Calculations on CdIn2S4 (cadmium indium sulfide) (#227) with BLYP yield an effective mass of electrons of 0.11 m₀. Measurements on it find an electron mass of 0.3 m_e (density-of-states, Seebeck effect).
With PBEsol, we obtain for the scandium gallium aluminum oxide ScGa2AlO6 (#148) (R-3 order with 100% unlike pairs) an effective mass of electrons of 0.34 m₀.
With PBE, we obtain for KCu2NbSe4 (Ama2) (remark: doubtful) an effective mass of electrons of 1.43 m₀.
Calculations on βII-lithium orthovanadate with PBE (remark: doubtful) yield an effective mass of electrons of 7.21 m₀.
With r²SCAN, we obtain for the strontium hafnium lead oxide Sr2HfPbO6 (#123) an effective mass of electrons of 0.24 m₀.
With PBE+D3(BJ), we obtain for Hf2SSe3 (P-3m1) (P-3m1 order with 25% unlike pairs) (remark: doubtful: the gap is so narrow that the bands may be inverted) an effective mass of electrons of 0.44 m₀.
Calculations on ordered WS0.25Se1.75 (#156) (-2% uniaxial strain along [11-20]) with GFN1-xTB (tight binding) (remark: doubtful) yield an effective mass of electrons of 0.66 m₀.
With PBE, we obtain for NaBiSSe (#109) (-1.5% biaxial strain in the (110) plane, other dimensions held) (remark: doubtful: the k-points may have missed a band edge, or a crossing of bands) an effective mass of electrons of 0.13 m₀.
Calculations on Sb4S2TeSeI4 (#6) with PBE+D4 yield an effective mass of electrons of 0.31 m₀.
With PBEsol, we obtain for ZrOS (zirconium oxysulfide) (#119) (remark: doubtful: the gap is so narrow that the bands may be inverted) an effective mass of electrons of 0.17 m₀.
With GFN1-xTB (tight binding), we obtain for alpha-silicon nitride (-1% biaxial strain in the (0001) plane) an effective mass of electrons of 0.90 m₀. Experiment gives Si3N4 (amorphous) an electron mass of 0.5 m_e (film, approximate value).
Calculations on the lithium tantalum niobium oxide Li2TaNbO6 (#148) (at 8 GPa) with PBEsol yield an effective mass of electrons of 0.64 m₀.